Ca2 Mn1 O6 Sb1 in P2<sub>1</sub>/m by r2SCAN+U => principal component of the electric field gradient at the manganese site -2.18 ×10²¹ V/m², Mn quadrupolar asymmetry parameter η<sub>Q</sub> 0.09, magnitude of C<sub>Q</sub>(Mn) 17.4 MHz, highest ν<sub>NQR</sub>(Mn) 5.20 MHz, principal component of the electric field gradient at the antimony site -12.0 ×10²¹ V/m², Sb quadrupolar asymmetry parameter η<sub>Q</sub> 0.82
Ge2 La6 Mg1 S14 in P3 by r2SCAN meta-GGA => principal component of the electric field gradient at the magnesium site 0.22 ×10²¹ V/m², Mg quadrupolar asymmetry parameter η<sub>Q</sub> 0.00, magnitude of C<sub>Q</sub>(Mg) 1.04 MHz, highest ν<sub>NQR</sub>(Mg) 0.311 MHz
TaVB3 in Cmcm by r2SCAN meta-GGA => principal component of the electric field gradient at the tantalum site 8.03 ×10²¹ V/m², Ta quadrupolar asymmetry parameter η<sub>Q</sub> 0.37, magnitude of C<sub>Q</sub>(Ta) 616 MHz, highest ν<sub>NQR</sub>(Ta) 130 MHz, principal component of the electric field gradient at the vanadium site -2.51 ×10²¹ V/m², V quadrupolar asymmetry parameter η<sub>Q</sub> 0.21
Co-Zn compound CoZn<sub>3</sub> in I4/mmm by r2SCAN meta-GGA => principal component of the electric field gradient at the cobalt site 1.81 ×10²¹ V/m², Co quadrupolar asymmetry parameter η<sub>Q</sub> 0.07, magnitude of C<sub>Q</sub>(Co) 18.4 MHz, highest ν<sub>NQR</sub>(Co) 3.94 MHz
Sr2FeGa3 in P63/mmc by r2SCAN meta-GGA => principal component of the electric field gradient at the strontium site 4.31 ×10²¹ V/m², Sr quadrupolar asymmetry parameter η<sub>Q</sub> 0.00, magnitude of C<sub>Q</sub>(Sr) 31.8 MHz, highest ν<sub>NQR</sub>(Sr) 5.30 MHz, principal component of the electric field gradient at the iron site -5.05 ×10²¹ V/m², Fe quadrupolar asymmetry parameter η<sub>Q</sub> 0.00
Mg-In-Ga compound Mg<sub>4</sub>In<sub>5</sub>Ga in P4/mmm by r2SCAN meta-GGA => principal component of the electric field gradient at the gallium site -1.11 ×10²¹ V/m², Ga quadrupolar asymmetry parameter η<sub>Q</sub> 0.00, magnitude of C<sub>Q</sub>(Ga) 4.60 MHz, highest ν<sub>NQR</sub>(Ga) 2.30 MHz
rubidium sodium gold arsenide (Rb<sub>3</sub>NaAu<sub>2</sub>As<sub>2</sub>) in Pm by r2SCAN+rVV10 => principal component of the electric field gradient at the sodium site 0.56 ×10²¹ V/m², Na quadrupolar asymmetry parameter η<sub>Q</sub> 0.99, magnitude of C<sub>Q</sub>(Na) 1.41 MHz, highest ν<sub>NQR</sub>(Na) 0.811 MHz
Ti-Ni-Al compound Ti<sub>2</sub>Ni<sub>3</sub>Al in P4/mmm by r2SCAN meta-GGA => principal component of the electric field gradient at the titanium site -0.08 ×10²¹ V/m², Ti quadrupolar asymmetry parameter η<sub>Q</sub> 0.00, magnitude of C<sub>Q</sub>(Ti) 0.497 MHz, highest ν<sub>NQR</sub>(Ti) 0.106 MHz, principal component of the electric field gradient at the aluminum site -0.93 ×10²¹ V/m², Al quadrupolar asymmetry parameter η<sub>Q</sub> 0.00